Computed values

SG4 predicts that a neutral N interstitial defect in rhombohedral Cu5Ge in No. 155 (supercell size: 24 atoms) has a DOS within ~0.4 eV of E_F of 0.290 states/eV per atom.
GGA-PBEsol gives orthorhombic Ru5Co3Ni2 in No. 38 a net spin moment of 0.28 μB per atom.
MACE-MPA-0 (machine-learned potential) predicts that La substituting for Nb in WC-type NbN in P-6m2 (1 in 18) has an energy of substitution of 2.51 eV.
HISS predicts that tetragonal NiLaGe3 in No. 107 has a DOS within ~0.2 eV of E_F of 0.180 states/eV per atom.
r²SCAN+SOC gives a Zr dopant on a Hf site in tetragonal Pt2HfScLa in No. 119 (20% Zr-doped) a DOS within ~0.4 eV of E_F of 0.825 states/eV per atom.
HSE12s gives a (101)-oriented tetragonal Bi4PdRh surface in No. 123 (film 3.9 angstroms in thickness) a calculated energy band gap of 0.00 eV.
r²SCAN predicts that a (11-20)-oriented rhombohedral Sc2N surface in No. 166 (film 8.0 angstroms in thickness) has a mean NN distance of 2.113 Å, a film thickness (nucleus to nucleus) of 6.530 Å and a shortest nearest-neighbor distance of 2.004 Å.
HSE gives a Te dopant on an As site in triclinic Nb5TaAsP5 in No. 1 (substitution level 1/4) (remark: doubtful: the cell isn't fully relaxed) an energy of substitution of 1.50 eV.